Task: estimate the r2SCAN result for an As dangling bond (backed by one Al, one Ga and one In) with added OH near the interface of Al2O3 on As-terminated In0.5Ga0.5As(001) (0.8 Å into the In0.5Ga0.5As from interface 2, the lower As-terminated (001) face of In0.5Ga0.5As against Al2O3) (remark: one site in one model; one charge is only metastable; a lower structure may be missing; the passivant also bonds to other atoms; the passivant doesn't stay bonded at the defect; the defect moves or rebonds away from this site; a nearby site is lower; a lower state of another sort isn't counted; the same calculation in HSE06 missed its lab check).
Answer: 0/-1 CTL relative to the In<sub>0.5</sub>Ga<sub>0.5</sub>As VBM -0.15 eV